Computed values

Task: estimate the LAK on r2SCAN geometries result for Ti-doped InAs (F-43m, 5.6×10²⁰ cm⁻³, 3.12% of In sites substituted) (periodic array of neutral dopants, at the undoped r2SCAN+rVV10 lattice, site symmetry -42m, no spin-orbit coupling) (remark: not checked against measurements; another form is close in energy, and other methods may prefer it).
Answer: mean energy of the majority-spin Ti d level in the conduction band above the valence band edge 1.65 eV, bottom of the Ti d level in the majority-spin channel of the conduction band, relative to the valence band maximum 1.20 eV, top of the Ti d level for majority spin inside the conduction band, VBM-referenced 2.39 eV, occupancy of the Ti d level in the conduction band, majority spin 0.0 % and localisation on the Ti atom of the majority-spin Ti d band in the conduction band 60 %